Crystal  Symmetry  System  Functional  Magnetization M [Bohr magnetons per atom]
Li2MnN2  P-3m1  +1.5% uniaxial strain along [1-100]  optB86b-vdW+U  0.60